r²SCAN+D3(BJ)-ATM gives an Y substitutional on Ca in β-CaB₂H₈ (P4₂/m, #84) (1 in 4) (remark: doubtful: it includes the strain energy of another functional's geometry) a ΔE_sub of 1.48 eV.
HISS gives a (010)-oriented surface of NbMo₄ (Fmmm, #69) (9.0 Å film) a theoretical energy gap of 0.00 eV.
HSE06 hybrid DFT predicts that the (110) surface of Ca2YZn3 (P4/mmm) (7.6 Å film) (remark: doubtful) has a density of states within about 0.2 eV of the Fermi energy of 0.802 states/eV per atom.
DFT (PBEsol) gives a (110)-oriented surface of Nb₄Mo (I4/m, #87) (10.3 Å film) a density of states within about 0.2 eV of the Fermi energy of 1.060 states/eV per atom.